α-alumina (R-3c), Hf–Zn defect pair (Hf_{Al}–Zn_{Al}), charge -1, spin 1/2, about C1 symmetry, nucleus: O with 3 Al at 1.82 to 1.94 Å and 1 Hf at 2.08 Å, 2.08 Å from the atom with the most spin by HSE06 -> ¹⁷O A_iso 2.84 MHz, ¹⁷O dipolar hyperfine coupling T (A∥ = a_iso + 2T) -5.48 MHz, electric quadrupole interaction constant eQV_zz/h of O-17 -2.63 MHz, EFG asymmetry parameter η 0.89, net unpaired spin inside the atomic Voronoi polyhedron 0.069 electrons, l = 1 component of the spin population in the atom's PAW sphere 0.012 electrons